Computed values

Within DFT-PBEsol, B₃N₂As (space group No. 156) (at 6 GPa) is found to have an average DOS within approximately ±0.2 eV of the Fermi level of 0.106 states/eV per atom, a direction-averaged Drude plasma frequency of 4.824 eV, a basal-plane Drude plasma energy ħω_p of 5.205 eV, an intraband plasma energy for polarisation parallel to the c axis of 3.956 eV, an orientation-averaged ρλ product of 17.73 10⁻¹⁶ Ω m² and a basal-plane ρλ of 15.81 10⁻¹⁶ Ω m². Within WC, Zn₄GaSn (space group No. 47) is found to have an average DOS within approximately ±0.2 eV of the Fermi level of 0.330 states/eV per atom. TaCuAl (space group No. 107) was studied in DFT-r2SCAN, where its average DOS within approximately ±0.2 eV of the Fermi level equals 0.390 states/eV per atom, its Fermi-surface average of vF equals 5.444 10⁵ m/s, its direction-averaged Drude plasma frequency equals 4.891 eV, its basal-plane Drude plasma energy ħω_p equals 5.657 eV, its intraband plasma energy for polarisation parallel to the c axis equals 2.786 eV and its orientation-averaged ρλ product equals 12.71 10⁻¹⁶ Ω m². La₂Al₃Ga (space group No. 25) (on the lattice of La2Al3Si) was studied in DFT-r2SCAN (remark: doubtful), where its average DOS within approximately ±0.2 eV of the Fermi level equals 0.560 states/eV per atom. Rh₂Ga₂Sn (space group No. 164) was studied in DFT-PBEsol, where its average DOS within approximately ±0.2 eV of the Fermi level equals 0.537 states/eV per atom, its modulus of rigidity (Hill average) equals 38.28 GPa, its Young's modulus (Voigt–Reuss–Hill average) equals 105.2 GPa, its elastic constant C11 equals 197.4 GPa, its elastic constant C12 equals 90.82 GPa and its elastic constant C13 equals 105.8 GPa. Within HSE12s, MoIr (space group No. 123) is found to have an average DOS within approximately ±0.2 eV of the Fermi level of 0.362 states/eV per atom and a Fermi-surface average of vF of 9.643 10⁵ m/s. Within optB86b-vdW, NbMoPt₄ (space group No. 47) is found to have an average DOS within approximately ±0.2 eV of the Fermi level of 0.601 states/eV per atom. Hf2GaO (space group R3m) (on the lattice of Ti2GaO) was studied in r²SCAN+D3(BJ)-ATM, where its average DOS within approximately ±0.2 eV of the Fermi level equals 0.730 states/eV per atom and its Fermi-surface average of vF equals 2.722 10⁵ m/s. Ba₂ZrTaO₆ (space group No. 225) (on the lattice of Ba2TiTaO6) was studied in DFT (LDA), where its average DOS within approximately ±0.2 eV of the Fermi level equals 0.166 states/eV per atom. TiNbSnC (space group No. 186) (on the lattice of TiNbGaC) was studied in r²SCAN+SOC, where its average DOS within approximately ±0.2 eV of the Fermi level equals 0.458 states/eV per atom. NiCu₂Al (space group No. 139) was studied in DFT-HSE06, where its average DOS within approximately ±0.2 eV of the Fermi level equals 0.314 states/eV per atom and its Fermi-surface average of vF equals 9.558 10⁵ m/s. ScAu₃Al₂ (space group No. 123) was studied in DFT (LDA), where its average DOS within approximately ±0.2 eV of the Fermi level equals 0.427 states/eV per atom.